Simulation summary

At the r2SCAN-D4/SMD//B3LYP-D4 level, the aqueous cleavage of the Y-O bond of Y(OH)2(H2O)-OSi(OH)3 (a cluster model of a silicate of Y) by water (microsolvated by 3 additional waters, hydrolysis in pure water) (remark: this method missed its lab check; the change with temperature is unreliable; the metal has fewer neighbors than in many solids, so may react far more easily than its film; the metal may hold too few waters; ωB97M-V's barriers on metals are below measured ones; forms with a further bridge, which can be much lower, were left out) shows a log10 of the Eyring rate per bond in s⁻¹ (80 °C, in pure water) of 6.7 and a log10 of the Eyring rate per bond in s⁻¹ (160 °C, in pure water) of 7.6.